Calculated properties

DFT (r2SCAN) predicts that tetragonal AlLiNa<sub>2</sub>I<sub>4</sub> in I4/mmm, No. 139 has an electron effective mass of 0.22 m_0.